compound	symmetry	system	functional	remark	theoretical band gap [eV]
OsRuFe2P4	Pm	-	HSEsol	-	0.00
PbBi2S4	R-3m	-	rev-vdW-DF2	-	0.67
PbH3BrClF	Pnma	using the SnH3BrClF cell parameters	HSE06+D3(BJ)	-	4.01
LaBaO2Br	I4mm	using the LaPbO2Br cell parameters	RS-DDH	-	5.17
VOF2 (vanadium(IV) oxyfluoride)	C2/c	-	r2SCAN	-	0.00
Ba2Bi2O5	P21/c	uniaxial [010] strain of +1.5%	HSE06	-	2.88
CaMnPH	P63mc	-	WC	not the ground state	0.00
NpBr3 (neptunium(III) bromide)	P63/m	(0001)-plane biaxial strain: +2.4%, cell clamped out of plane	r²SCAN-L	-	1.06
C6H3I2NSe3	P-1	-	HSE06+D3	-	0.98
ThCuPO	P4/nmm	+1% biaxial strain in the (110) plane	HSE06	-	0.00
Cs2ThBr6	Fm-3m	using the Cs2ThI6 cell parameters	HSE06	-	5.45
Ba2MgS2Br2	I4/mmm	+3.6% biaxial strain parallel to (001)	HSE06	-	3.70